LDA gives a (0001)-oriented surface of Mg4IrCu2 (R-3m) (7.0 Å thick film) a vacuum work function of 3.5 eV.
r²SCAN gives the (001) surface of LaPd4Sn2 (P42/mnm) (4.2 Å film) a calculated Eg of 0.0 eV.